Computed values

BaNb4O11 (11-20) (space group P6_322) by r²SCAN => ionisation energy 6.7 eV
MgHg2ZnS4 (010) (space group Pmn2_1) by r²SCAN => ionisation energy 6.2 eV
HgZnSnO4 (001) (space group P4_122) by r²SCAN => ionisation energy 6.2 eV